DFT results

GaSb [F-43m], recoiling Sb atom, bonded to 4 Ga, 144-atom cell at 0 K, kicked along [1 0.08 0.09], 55° from pointing at a bonded neighbour, on a line that passes 1.6 Å from the Ga atom 4.8 Å ahead, one trajectory after a recoil of 13.1 eV
functional: r²SCAN molecular dynamics
remark: the atoms were still rearranging at a trajectory's end
final number of gallium vacancies (V_Ga): 0.00
final number of antimony vacancies (V_Sb): 0.00
final count of defect atoms (interstitials + shifted atoms + antisites): 2
number of same-species replacements: 0.00
final PKA displacement: 2.4 Å